Computed values

rhombohedral ordered Hg0.5Cd0.25Zn0.25Br2 (R3m), wavelength: 355, thickness: 2000, diameter: 50, bias: 3, gap: HSE06, bands: semilocal by a photodiode's simulation (drift-diffusion, with HSE06's gap and AMSET on r²SCAN's bands) => bandwidth (BW) as a photodiode 0.84 GHz, QE at 355 nm 99 %, efficiency-bandwidth product 0.82 GHz, saturation current density J_sat 115.0 A/cm²
monoclinic SrLaGaSnO6 (P21), wavelength: 248, thickness: 2000, diameter: 50, bias: 3, gap: HSE06, bands: semilocal, shift: 0.2 by a photodiode's simulation (drift-diffusion from r²SCAN and HSE06, with an input set by hand) (remark: with an input set by hand) => bandwidth (BW) as a photodiode 4.48 GHz, QE at 248 nm 100 %, efficiency-bandwidth product 4.47 GHz, saturation current density J_sat 784.3 A/cm²
BaSrO2 (R-3m), wavelength: 248, thickness: 2000, diameter: 80, bias: 5, gap: HSE06, bands: semilocal by a photodiode's simulation (drift-diffusion, with HSE06's gap and AMSET on r²SCAN's bands) => bandwidth (BW) as a photodiode 2.34 GHz, QE at 248 nm 100 %, efficiency-bandwidth product 2.34 GHz, saturation current density J_sat 459.7 A/cm²
orthorhombic NaZn2InTe4 (Pmn21), wavelength: 470, thickness: 400, diameter: 20, bias: 0.8, gap: HSE06, bands: semilocal by a photodiode's simulation (drift-diffusion, with HSE06's gap and AMSET on r²SCAN's bands) => bandwidth (BW) as a photodiode 32.65 GHz, QE at 470 nm 99 %, efficiency-bandwidth product 32.45 GHz, saturation current density J_sat 5695.7 A/cm²